Simulation summary

Crystal & Symmetry & System & Method & Remark & Result \\
\hline
a-In–Ga–Zn–O with cation ratio In:Ga:Zn = 4:2:3 & - & O atom (bonded to 3 In at 1.97 to 2.16 Å), pristine structure from quench run 5 & HSE06 on r2SCAN geometries & such values missed their lab check; a learned potential made the glass & quadrupole coupling C_Q of ¹⁷O -4.32 MHz \\
Pt (platinum) & Fm$\bar{3}$m & free-standing 1.26 nm diameter [110] nanowire, 23 atoms in one repeat length & PBEsol + non-self-consistent spin-orbit coupling & - & density of states at the Fermi level 1.79 states/(eV atom) \\
O vacancy with added NH near the interface of amorphous HfO$_2$ on amorphous In$_2$O$_3$ & - & at a depth of 0.0 Å in amorphous HfO$_2$ from interface 1 & hybrid DFT (HSE06) & one site in one model; a metastable level; the glass itself may hold the carrier; this method missed its lab check & transition level above valence band of amorphous In2O3 (+1/0) 0.81 eV \\
polar Pca2₁ phase of ZrO$_2$ with 3.12 cat.% Sc and F on 1.56% of anion sites & - & σ = 0, Zr$_{31}$ScO$_{63}$F SQS (one configuration), homogeneous P reversal through P4_2/nmc & HSE06 on r2SCAN+rVV10 geometries & - & calculated band gap (at the transition state) 5.80 eV \\